Calculated properties

FeAlTiO5 (space group Cmc21), gap: HSE06, wavelength: 589, thickness: 500 / r²SCAN+U with independent particles and HSE06's gap / linear absorption coefficient at a wavelength of 589 nm: 0.00 per μm / maximum theoretical power conversion efficiency (PCE) of a solar absorber layer 500 nm thick: 0.1 % / independent-particle electronic dielectric constant: 4.27 / Abbe's number: 21.1
spinel cadmium iron oxide (space group Fd-3m, No. 227), gap: HSE06, wavelength: 589, thickness: 30 / r²SCAN+U with independent particles and HSE06's gap / linear absorption coefficient at a wavelength of 589 nm: 0.00 per μm / maximum theoretical power conversion efficiency (PCE) of a solar absorber layer 30 nm thick: 0.69 % / independent-particle electronic dielectric constant: 4.72 / Abbe's number: 13.8
GdAgTe$_2$ (space group P-42$_1$m, No. 113), gap: HSE06, wavelength: 589, thickness: 500 / r²SCAN with independent particles and HSE06's gap / linear absorption coefficient at a wavelength of 589 nm: 3.92 per μm / maximum theoretical power conversion efficiency (PCE) of a solar absorber layer 500 nm thick: 20.2 % / independent-particle electronic dielectric constant: 9.16